Calculated properties

Calculations on B1 Na2 Pt2 (space group P4/mbm, No. 127) with r2SCAN meta-GGA yield a formation energy from the elements of -0.42 eV atom⁻¹.
With r2SCAN meta-GGA, we obtain for TaMo4Si (space group P42/mmc) a formation energy from the elements of -0.17 eV atom⁻¹.
With r2SCAN+rVV10, we obtain for Zn3Al2As4 (space group P-42m) a formation energy from the elements of -0.32 eV atom⁻¹.
Calculations on Na6 O8 Si1 (space group P2_1/m, No. 11) with r2SCAN meta-GGA yield a formation energy from the elements of -1.61 eV atom⁻¹.